DFT results

According to DFT (r2SCAN), Ti2SiC (R-3m, rhombohedral) (remark: the crystal is unstable) has an energy released on reaction with solid magnesium of 1.85 eV per Mg atom.
According to vdW-DF-cx, MgTi2N2 (P-3m1, trigonal) has an energy released on reaction with solid magnesium of 0.00 eV per Mg atom.